r2SCAN run on Ba2Mg2PtZn5 [P4mm, #99] finished: volumetric mass density = 6.10 g/cm3, E_coh = 2.39 eV per atom, electronic density of states at the Fermi level N(E_F) = 0.52 per eV per atom
r²SCAN+rVV10 run on NaGdBr3Cl [P-1] finished: calculated E_gap = 3.1 eV
r2SCAN run on Heusler ScPd2Al finished: volumetric mass density = 7.41 g/cm3, decomposition energy (negative if stable) = -34 meV per atom, E_coh = 4.92 eV per atom, electronic density of states at the Fermi level N(E_F) = 0.46 per eV per atom
r2SCAN run on LaIrAs [I41md, #109] finished: volumetric mass density = 10.14 g/cm3, decomposition energy (negative if stable) = 56 meV per atom, E_coh = 5.81 eV per atom, electronic density of states at the Fermi level N(E_F) = 0.52 per eV per atom
r2SCAN run on GdPd2Pt2 [Cmmm] finished: volume per atom = 17 Å³/atom
HSE06 run on CaCuAs [P63/mmc, #194] finished: calculated E_gap = 0.5 eV
PBE run on KCrOF2 [Pmma, #51] finished: volumetric mass density = 3.79 g/cm3, E_coh = 4.45 eV per atom
r2SCAN run on Pt7AgB [F-43m, #216] finished: volume per atom = 15 Å³/atom
r²SCAN+U run on NiPa2O6 [P42/mnm, #136] finished: volume per atom = 14 Å³/atom
PBEsol+DMFT at 600 K with a fixed double counting run on Hg2CoPd3Se6 [P-3m1, #164] finished: magnetic-ion contribution to the states at the poorer edge of the DMFT gap (0 if there is no gap or a wide band sets it) = 0.0 %
vdW-DF3-opt2 run on SbSiTe3 [R-3, #148] finished: net magnetic moment μ = 0.0 μ_B/atom
r2SCAN run on Cu3Mo2O8(OH)2 [P-1, #2] finished: largest local moment = 0.69 μB, saturation magnetisation μ_0M_s = 0.00 T, min(E_non-FM) − E_FM = -2 meV per magnetic atom
r²SCAN+rVV10 run on La2NbReN6 [P21, #4] finished: volume per atom = 13 Å³/atom
r2SCAN run on EuPt2Cd2 [I4/mmm, #139] finished: volume per atom = 22 Å³/atom
r²SCAN+U run on Fe3CrO6 [Pc, #7] finished: calculated smallest direct gap = 2.13 eV
PBE run on TiVF6 [Fm-3m, #225] finished: volume per atom = 15 Å³/atom